First-principles data

1. CHCHCHCHCHCHO + O → CHCHCCHCHCHO + OH reaction with all species adsorbed on Rh(100): rev-vdW-DF2 C-H separation at the saddle point for the dissociating bond 1.41 angstrom, forming H-O bond distance at the TS 1.27 angstrom, imaginary frequency of the transition state (magnitude, rigid slab) 1638 cm^-1, net charge on the adsorbate at the saddle point (Bader partitioning) -1.32 e, ZPE(TS) − ZPE(reactant state) -0.14 eV